DFT results

Task: estimate the PBEsol result for Si: the Si(001) surface with 1 B and 2 Si added, structure 486bfb.
Answer: energy from the start 0.47 eV